Simulation summary

We ran DFT-HSE06 on mercury on the zirconium site (Hg$_\text{Zr}$) in monoclinic ZrO$_{2}$ [P2$_{1}$/c] (charge -1, spin 1/2, about C1 symmetry, nucleus: Zr with 7 O at 2.06 to 2.29 Å, 2.11 Å from the atom with the most spin) (remark: this charge is never the stable one; the isotropic part is numerically unsure by about 3 MHz; the isotropic part lacks core polarization) and found that its isotropic ⁹¹Zr hyperfine coupling a is 8.92 MHz.